- wurtzite CdS in P63mc, (11-20) surface, 6.2 Å film: GGA-PBEsol mean distance to the nearest neighbour 2.471 Å, distance between the film's outermost nuclei 4.397 Å, shortest distance between two atoms 2.442 Å
- Li$_3$Mo$_2$AlO$_6$ in C2/m, (100)-oriented surface, 4.5 Å film: LDA mean distance to the nearest neighbour 1.880 Å, distance between the film's outermost nuclei 3.033 Å, shortest distance between two atoms 1.800 Å
- epsilon-dititanium nitride in P4$_2$/mnm, (100)-oriented surface, 4.9 Å film: GGA-PBEsol mean distance to the nearest neighbour 2.004 Å, distance between the film's outermost nuclei 3.712 Å, shortest distance between two atoms 1.964 Å
- Ti4NbN5 in I4/m, (100) surface, 10.2 Å film: GGA-PBE mean distance to the nearest neighbour 2.037 Å, distance between the film's outermost nuclei 9.470 Å, shortest distance between two atoms 1.905 Å
- In$_2$Al$_3$P$_2$As$_3$ in R3m, (11-20)-oriented surface, 8.2 Å film: GGA-PBE mean distance to the nearest neighbour 2.449 Å, distance between the film's outermost nuclei 7.223 Å, shortest distance between two atoms 2.345 Å
- bcc iron, (001)-oriented surface, 18.4 Å film: GGA-PBE mean distance to the nearest neighbour 2.448 Å, distance between the film's outermost nuclei 17.04 Å, shortest distance between two atoms 2.439 Å
- VNbC2 in P-6m2, (11-20) surface, 7.6 Å film: GGA-PBEsol mean distance to the nearest neighbour 1.954 Å, distance between the film's outermost nuclei 6.105 Å, shortest distance between two atoms 1.497 Å
- Cd4S3Se in P3m1, (11-20) surface, 4.2 Å film: GGA-PBE mean distance to the nearest neighbour 2.494 Å, distance between the film's outermost nuclei 2.786 Å, shortest distance between two atoms 2.476 Å
- Al$_2$NP in R3m, (11-20)-oriented surface, 10.3 Å film: GGA-PBEsol mean distance to the nearest neighbour 1.992 Å, distance between the film's outermost nuclei 9.842 Å, shortest distance between two atoms 1.826 Å
- Nb$_4$SiTe$_4$ in Pbam, sheet, 1 layer: PBE+D3(BJ) mean distance to the nearest neighbour 2.680 Å, height between the outermost atoms 7.523 Å, lattice constant a 4.812 Å, lattice constant b 10.14 Å
- cubic YSn$_3$, (111)-oriented surface, 13.4 Å film: GGA-PBEsol mean distance to the nearest neighbour 3.138 Å, distance between the film's outermost nuclei 10.84 Å, shortest distance between two atoms 3.098 Å
- K$_3$Na$_2$Cl$_5$ in Immm, (100)-oriented surface, 8.3 Å film: GGA-PBEsol mean distance to the nearest neighbour 2.815 Å, distance between the film's outermost nuclei 6.622 Å, shortest distance between two atoms 2.627 Å